Within r²SCAN, Rh5Mo4Mg (No. 123) is found to have a CIE L* of 85, a CIELAB a* of 0.00, a b* value of 1 and a CIELAB chroma C* of 1.
Zn2PtBa (No. 166) was studied in r²SCAN, where its N_5d(E_F) of Ba in states/(eV·Ba atom) equals 0.84, its N_5d(E_F) of Pt in states/(eV·Pt atom) equals 0.14 and its N_3d(E_F) of Zn in states/(eV·Zn atom) equals 0.010.
Within r²SCAN+rVV10, V4SiTe4 (No. 55) is found to have a C11 of 37.1 GPa, a C12 of 11.9 GPa, a C13 of 8.7 GPa, a C22 of 34.4 GPa, a C23 of 3.4 GPa and a C33 of 174 GPa.
Within r²SCAN+rVV10, AuBa2S3 (No. 71) is found to have a bulk elastic modulus of 51 GPa.
Within HSE06, UKRb2Br6 (No. 12) is found to have a calculated min. direct gap of 2.87 eV.
CsBr2Cl6 (No. 15) was studied in r²SCAN+rVV10, where its volume per atom equals 30.4 Å^3/atom.
Hg3ZrO2F6 (P-3m1) was studied in r²SCAN+rVV10 shifted to the HSE06 gap, where its n_∞ equals 1.71, its electronic part of the relative permittivity (ε_el) equals 2.91, its n(589 nm) equals 1.73, its long-wavelength refractive-index anisotropy equals 0.141, its optical anisotropy Δn (589 nm) equals 0.157 and its Abbe number (ν_d) equals 34.
Ba2SrIrO6 (Fm-3m) was studied in HSE06, where its calculated band-gap energy equals 1.78 eV.
Al6Ag12Mg (No. 148) was studied in r²SCAN, where its zz component of the Mg electric-field-gradient tensor in its principal axis system equals -0.19 ×10²¹ V/m², its (V_xx − V_yy)/V_zz at the Mg site equals 0.00, its modulus of the magnesium nuclear quadrupole coupling e²Qq/h equals 0.907 MHz, its highest nuclear quadrupole resonance frequency of magnesium equals 0.272 MHz, its zz component of the Al electric-field-gradient tensor in its principal axis system equals -0.36 ×10²¹ V/m² and its (V_xx − V_yy)/V_zz at the Al site equals 0.84.
Within r²SCAN, AuCoSb2 (No. 164) is found to have a calculated band-gap energy of 0.00 eV.
Within r²SCAN, SnTl2La (No. 123) is found to have a per-atom electron population of the occupied La(5d) states of 2.3, an occupied La 5d band center relative to the Fermi level of -2.36 eV, a per-atom electron population of the occupied La(4f) states of 0.2, an occupied La 4f band center relative to the Fermi level of -1.22 eV, a per-atom electron population of the occupied Tl(6s) states of 1.4 and an occupied Tl 6s band center relative to the Fermi level of -6.26 eV.
AlCu2 (No. 63) was studied in r²SCAN, where its bare conduction-electron plasma energy E_p equals 7.85 eV, its smallest principal Drude plasma energy ħω_p equals 7.61 eV, its lowest bulk plasmon energy equals 15.60 eV, its quasi-static Q_LSPR (−ε_1/ε_2) at 633 nm equals 0.14, its solar-weighted absorptance of an optically thick sample equals 30 % and its light transmittance τ_v of a 10 nm layer equals 29 %.